DFT results

palladium boride (PdB) (I4/mmm) by TPSS -> density of states within about 0.2 eV of the Fermi level 0.257 states/eV per atom, mean Fermi velocity 4.852 10⁵ m/s
hafnium tungsten nitride (Hf2WN) (Immm) by r2SCAN+SOC -> density of states within about 0.2 eV of the Fermi level 0.556 states/eV per atom, mean Fermi velocity 2.982 10⁵ m/s
Cu6MgAl intermetallic (P-6m2), lattice fixed to that of Cu6ZnAl by r²SCAN -> density of states within about 0.2 eV of the Fermi level 0.305 states/eV per atom
MgMnNi4Au2N2 (I4/mmm), (100)-plane biaxial strain: -3%, cell clamped out of plane by GGA-PBEsol (remark: not the ground state) -> density of states within about 0.2 eV of the Fermi level 0.506 states/eV per atom, spin polarisation near the Fermi level -7.26 %, largest spin moment on one atom 2.621 μB, energy relative to the unstrained cell 30.14 meV/atom, mean in-plane stress, positive in tension -15.27 GPa
ordered CdS0.5Se0.5 (I41/amd) by PBEsol+SOC -> density of states within about 0.2 eV of the Fermi level 0.246 states/eV per atom
Cu3Au-type TaIr3, at a pressure of 2 GPa by rSCAN -> density of states within about 0.2 eV of the Fermi level 0.312 states/eV per atom, mean Fermi velocity 6.672 10⁵ m/s
SrPtGa3 intermetallic (I4mm) by r2SCAN+SOC -> density of states within about 0.2 eV of the Fermi level 0.389 states/eV per atom
molybdenum niobium nitride (Mo2Nb3N5) (P-6m2) by HSE -> density of states within about 0.2 eV of the Fermi level 0.318 states/eV per atom